Computed values

Formula  Symmetry  Case  Functional  Remark  Result
InAl3P3As  Pmm2  +1.5% biaxial strain in the (001) plane, other dimensions held  r²SCAN  -  minimum optical phonon frequency ω_min at the Γ point (imaginary modes negative) 76.97 cm-1; average ε∞ 8.146; isotropically averaged refractive index n(λ → ∞) 2.854
InGa3AsBi3  Amm2  -  r²SCAN  doubtful  minimum optical phonon frequency ω_min at the Γ point (imaginary modes negative) 30.75 cm-1
ordered GaP0.8Sb0.2  Imm2  -  PET-OMAD-S (machine-learned potential)  -  minimum optical phonon frequency ω_min at the Γ point (imaginary modes negative) 59.11 cm-1
BaPtGa  P4/nmm  -  r²SCAN  -  minimum optical phonon frequency ω_min at the Γ point (imaginary modes negative) -36.71 cm-1
Pd4Ni  I4/mmm  +2% uniaxial strain along [110]  r²SCAN  -  minimum optical phonon frequency ω_min at the Γ point (imaginary modes negative) -28.73 cm-1
Ca3Ga2As4  C2/c  -  PBEsol  -  minimum optical phonon frequency ω_min at the Γ point (imaginary modes negative) 65.07 cm-1
PbZnSe2  Pmn21  -  PBEsol  -  minimum optical phonon frequency ω_min at the Γ point (imaginary modes negative) 27.31 cm-1; average ε∞ 10.04; isotropic average of the lattice thermal conductivity tensor at 300 K 1.190 W m⁻¹ K⁻¹; mean phonon thermal conductivity κph at 300 K, excluding phonon-isotope scattering 1.203 W m⁻¹ K⁻¹; isotropically averaged refractive index n(λ → ∞) 3.168
HfW2Si6  C222  -  PET-OMat-S (machine-learned potential)  -  minimum optical phonon frequency ω_min at the Γ point (imaginary modes negative) 116.1 cm-1
Cs2HgClBr3  Immm  -  r²SCAN  -  minimum optical phonon frequency ω_min at the Γ point (imaginary modes negative) 31.75 cm-1; average ε∞ 3.364; isotropically averaged refractive index n(λ → ∞) 1.834
RuPdNi2Si2  P4mm  -  PBEsol  -  minimum optical phonon frequency ω_min at the Γ point (imaginary modes negative) 135.2 cm-1; phonon-limited in-plane resistivity ρab at 300 K 56.62 μΩ cm; phonon contribution to the c-axis resistivity at 300 K 36.12 μΩ cm; total EPC strength λ 0.230; mean free path le of conduction electrons at 300 K 6.085 nm
BaAu2Sn2  I4/mmm  +3% shear strain between [110] and [001]  MACE-MPA-0 (machine-learned potential)  -  minimum optical phonon frequency ω_min at the Γ point (imaginary modes negative) 36.23 cm-1
Co3Ga  Fm-3m  -  PBEsol  doubtful  minimum optical phonon frequency ω_min at the Γ point (imaginary modes negative) 213.1 cm-1